Formula & Case & Method & Remark & Result \\
\hline
a-Si3N4 with 4.3 NH2/nm² and 4.3 NH/nm² & triisobutylaluminium adsorbed, supercell area of 2.33 nm² & transition-state theory on ωB97M-V//r2SCAN+rVV10 & not checked against measurements; one patch of a glass that a learned potential made; the slab has a lower form & Arrhenius activation energy of molecular desorption (250 °C) 1.98 eV; log10 of the rate constant of molecular desorption in s⁻¹ (150 °C) -3.7; log10 of the rate constant of molecular desorption in s⁻¹ (250 °C) 0.9; log10 of the rate constant of molecular desorption in s⁻¹ (350 °C) 3.9; log10 of the rate constant of molecular desorption in s⁻¹ (450 °C) 6.1 \\
amorphous Al2O3 with a surface F density of 7.2 nm⁻² & tricarbonyl(trimethylenemethane)ruthenium adsorbed on a full inhibitor layer of (dimethylamino)trimethylsilane (bound by SiMe3(NMe2) → SiMe3(NMe2)*; 0.9 per nm²), supercell area of 1.11 nm² & transition-state theory on ωB97M-V//r2SCAN+rVV10 & not checked against measurements; one patch of a glass that a learned potential made; the slab has a lower form; with estimated vibrations & Arrhenius activation energy of molecular desorption (250 °C) 0.83 eV; log10 of the rate constant of molecular desorption in s⁻¹ (150 °C) 7.6; log10 of the rate constant of molecular desorption in s⁻¹ (250 °C) 9.5; log10 of the rate constant of molecular desorption in s⁻¹ (350 °C) 10.8 \\
bare WC(0001), ending in W & tricarbonyl(trimethylenemethane)ruthenium adsorbed on a full inhibitor layer of (dimethylamino)trimethylsilane (bound by SiMe3(NMe2) → SiC4H12N* + CH3*; 1.1 per nm²), 0.88 nm² cell & transition-state theory on rev-vdW-DF2//r2SCAN+rVV10 & not checked against measurements; with estimated vibrations & Arrhenius activation energy of molecular desorption (250 °C) 3.53 eV; log10 of the rate constant of molecular desorption in s⁻¹ (150 °C) -21.9; log10 of the rate constant of molecular desorption in s⁻¹ (250 °C) -13.8; log10 of the rate constant of molecular desorption in s⁻¹ (350 °C) -8.4 \\
monoclinic HfO2(-111) chlorinated to 2.3 Cl/nm² at terminal sites and 6.9 Cl/nm² at bridging sites & bis(ethylbenzene)molybdenum adsorbed, supercell area of 1.31 nm² & transition-state theory on rev-vdW-DF2//r2SCAN+rVV10 & not checked against measurements; an electron probably moves on adsorption; includes the strain of a crowded layer & Arrhenius activation energy of molecular desorption (250 °C) 0.78 eV; log10 of the rate constant of molecular desorption in s⁻¹ (150 °C) 8.7; log10 of the rate constant of molecular desorption in s⁻¹ (250 °C) 10.5; log10 of the rate constant of molecular desorption in s⁻¹ (350 °C) 11.7; log10 of the rate constant of molecular desorption in s⁻¹ (450 °C) 12.6 \\